Simulation summary

## hydroxylated In2O3 (bixbyite) (111), 3.4 bridging OH/nm^2, reaction O-H* + ZrCp(NMe2)3 → O-Zr(C5H5)(NMe2)2* + HNMe2 (first ligand exchange), cell cross-section 1.78 nm² parallel to the surface
RPBE//r2SCAN+rVV10 results
remark: r2SCAN+rVV10 missed its lab check on barriers; a barrierless path may exist
energy barrier measured from the adsorbed state: -0.01 eV
relative energy of the transition state (zero = separated reactants): 1.32 eV
barrier for the back reaction of the adsorbed products: 0.29 eV